Crystal, Symmetry, Case, Functional, Remark, Result
TaSiP, P4/nmm, "(100) surface, 10.2 Å film", HSE06, -, DOS within ~0.2 eV of E_F 0.170 states/eV per atom
Ba₃Pt₇Ga₂(100) surface, C2/m, 13.8 Å thick, HSE06, doubtful: it includes the strain energy of another functional's geometry, surface energy γ 1.02 J m-2
Hg₂Zn₂S₃Se, Cm, "substitutional iodine impurity at the selenium site, sublattice concentration 1/4", r2SCAN, -, substitution energy 1.15 eV
ZrMnZn₄, F-43m, "neutral vacancy on the manganese sublattice, 24 atoms per supercell", HSE12, -, DOS within ~0.4 eV of E_F 0.397 states/eV per atom; near-E_F spin polarization -21.06 %; maximum local spin moment 4.181 μ_B